DFT results

When rhombohedral K7SrLu2B15O30 [R32] is calculated with r²SCAN, the bulk modulus K is 53 GPa.
We ran r²SCAN on Mg4NiIr [P4/mmm] and found that its bulk modulus K is 71 GPa.
We ran r²SCAN on Co4Ni3 [P63/m] and found that its bulk modulus K is 224 GPa.
When orthorhombic Sr3RuN3 [Cmcm] is calculated with r²SCAN, the bulk modulus K is 79 GPa.